DFT (PBEsol) predicts that the (110) surface of PtAu4Ag (Cmc21) (8.4 Å film) has a computed band gap E_g of 0.00 eV. DFT (PBEsol) gives the (100) surface of Sc5GeSe5 (C2/m) (17.1 Å film) a computed band gap E_g of 0.00 eV. GAM gives the (010) face of Ge1 Si1 Sn1 (No. 74) (4.2 Å film, hydrogen-capped) a computed band gap E_g of 0.70 eV. PBE0 gives ordered Zn0.5Hg0.5Se (No. 8) a computed band gap E_g of 1.50 eV. PBEsol+DMFT predicts that Mo1 Pt2 Se5 Te1 (No. 8) has a computed band gap E_g of 0.00 eV. DFT (r2SCAN) gives the (010) face of Hf3 Mg1 Pt2 (No. 26) (8.0 Å film) a computed band gap E_g of 0.00 eV. hybrid DFT (HSE06) gives Cd2 Hg2 Se5 Zn1 (No. 119) a computed band gap E_g of 0.75 eV. hybrid DFT (HSE06) predicts that the (0001) face of Au3 Ca1 Zn3 (No. 176) (4.2 Å film) (remark: doubtful) has a computed band gap E_g of 0.38 eV. hybrid DFT (HSE06) gives the (001) face of Ga1 Ir1 Sc1 (No. 62) (11.2 Å film) a computed band gap E_g of 0.00 eV. DFT (r2SCAN) predicts that Co4 Fe1 Ni3 (No. 6) has a computed band gap E_g of 0.00 eV. HSEsol predicts that the (10-11) face of Al2 Fe5 (No. 166) (10.2 Å film) has a computed band gap E_g of 0.00 eV. r²SCAN+rVV10 predicts that a slab model of the (110) surface of Al1 Hf1 (about 12 Å thick) has a computed band gap E_g of 0.00 eV.